First-principles data

With MACE-MPA-0 (machine-learned potential), we obtain for Ga3In3As2Sb4 (No. 21) (1/1 superlattice) an enthalpy of formation of 0.0 eV atom⁻¹.